NaLa2TlS4 in P2/m, #10 by PET-OMat-S (machine-learned potential) => formation energy -1.69 eV per atom
Sr2Zn2As3 in C2/m, -2.4% biaxial strain in the (001) plane by HSE06 hybrid DFT => theoretical smallest direct gap 0.645 eV
Pd7Cd in Fm-3m, #225 by PET-MAD-S 1.6 (machine-learned potential) (remark: without LO-TO splitting) => highest zone-center phonon 223 cm⁻¹
stannite Cu2ZnSnSe4, +6.75% shear, axes [110] and [001] by r2SCAN meta-GGA (remark: doubtful: the gap is so narrow that the bands may be crossed or inverted) => theoretical smallest direct gap 0.070 eV; vs measured: unstrained Cu2ZnSnSe4 (kesterite, I-4): band gap 1.0 eV (approximate value)
CuBeSe2 in I-42d, #122, uniaxial strain ∥ [110]: -0.5% by DFT (PBEsol) => volume 18.3 Å³ per atom
Ba4ZrTaRu2O12 in R-3m, #166 by DFT (PBEsol) => largest spin moment on one atom 0.872 μB
Ba2SrTi3O9 in Cm, #8 by DFT (PBEsol) => theoretical smallest direct gap 2.325 eV
CO2-III in Cmce, #64 by PBEsol+D3 => hole mass (harmonic mean over directions) 2.598 m_e